Computed values

Within r²SCAN, the (103) facet of Zr2Zn [I4/mmm] is found to have a specific surface energy of 1.67 J m-2.
The (10-11) surface of wurtsalt ZnZrN2 [P3m1] was studied in r²SCAN, where its specific surface energy equals 1.40 J m-2.
Within r²SCAN, the (201) facet of K2TiO3 (potassium metatitanate) [Cmcm] is found to have a specific surface energy of 0.54 J m-2.
Within r²SCAN, the (1-11) surface of Ba8Sr7Bi8PdIn8O48 [P1] (remark: may be polar) is found to have a specific surface energy of 1.01 J m-2.
Within PBEsol, the (130) facet of Hf4AlN2 [Cmcm] is found to have a specific surface energy of 1.87 J m-2.
The (21-30) surface of Th2Mg3Cd [P63/mmc] was studied in r²SCAN+rVV10, where its specific surface energy equals 1.24 J m-2.
Within r²SCAN, the (100) facet of Mg2CdSe3 [Cmc21] is found to have a specific surface energy of 0.43 J m-2.
The (103) facet of Nb5Si2As [I4/mcm] was studied in r²SCAN, where its specific surface energy equals 2.33 J m-2.
Within r²SCAN+rVV10, the (201) facet of Y3ZrN4 [Cmmm] is found to have a specific surface energy of 1.44 J m-2.
The (105) surface of ThRu2Si2 [I4/mmm] was studied in r²SCAN, where its specific surface energy equals 1.88 J m-2.
Within r²SCAN+rVV10, the (0001) facet of KPrSe2 [R-3m] is found to have a specific surface energy of 0.57 J m-2.
The (10-13) facet of lambda-WFe2 was studied in r²SCAN, where its specific surface energy equals 2.91 J m-2.
Within r²SCAN, the (211) facet of Hg8Se7S [F-43m] is found to have a specific surface energy of 0.21 J m-2.
Within r²SCAN, the (010) facet of Hf2NbAl [Cmcm] is found to have a specific surface energy of 2.09 J m-2.
The (021) facet of Ca2BeP2 [Cmc21] was studied in r²SCAN, where its specific surface energy equals 0.91 J m-2.
The (411) facet of Na3Ir4Ge4 [I-43m] was studied in r²SCAN, where its specific surface energy equals 1.21 J m-2.
Within r²SCAN, the (110) facet of SiO2 (silicon(IV) oxide) [Ibam] is found to have a specific surface energy of 1.61 J m-2. In experiments on SiO2 (phase not stated), the mean surface energy is 0.2577 J/m² (powder, filler surface in air, sum of dispersion and polar components, gravimetric wetting measurement).
The (013) facet of K2PdO2 [Immm] was studied in r²SCAN, where its specific surface energy equals 0.65 J m-2.
The (10-12) surface of Ti4AlC3 [P63/mmc] was studied in PBEsol, where its specific surface energy equals 2.47 J m-2.
Within r²SCAN, the (110) facet of NdCo9Si4 [I4/mcm] is found to have a specific surface energy of 2.20 J m-2.
Within r²SCAN+rVV10, the (10-10) facet of ZnInON [P3m1] (remark: may be polar) is found to have a specific surface energy of 1.54 J m-2.
Within r²SCAN+rVV10, the (20-1) surface of Ga3Ru(NO2)4(NO3)16 [C2] is found to have a specific surface energy of 0.19 J m-2.
Within r²SCAN, the (210) surface of Mg8InSb7F40 [P1] is found to have a specific surface energy of 0.38 J m-2.
Within r²SCAN, the (110) facet of Tl2Cu2SnS4 [Ibam] is found to have a specific surface energy of 0.22 J m-2.
Within r²SCAN+rVV10, the (10-13) facet of GaGeS3 [P-31m] is found to have a specific surface energy of 0.26 J m-2.
Within RPBE, the (100) facet of HgZnSn2Sb4 [I-4] is found to have a specific surface energy of 0.21 J m-2.
Within r²SCAN, the (111) facet of Mg7Pd2Ga2 [C2/m] is found to have a specific surface energy of 0.95 J m-2.
The (110) facet of ScHf3Si4 [Pmm2] was studied in r²SCAN, where its specific surface energy equals 1.60 J m-2.
Within r²SCAN, the (101) surface of Ba3AlO5 [I4/mcm] is found to have a specific surface energy of 0.64 J m-2.
The (112) surface of CdI2 [I-42d] was studied in r²SCAN+rVV10, where its specific surface energy equals 0.27 J m-2.
Within PBEsol, the (001) facet of Co5Al6 [Immm] (spin-restricted) is found to have a specific surface energy of 2.27 J m-2.
The (112) facet of Ni5SiB [P4/nbm] (spin-restricted) was studied in r²SCAN, where its specific surface energy equals 2.46 J m-2.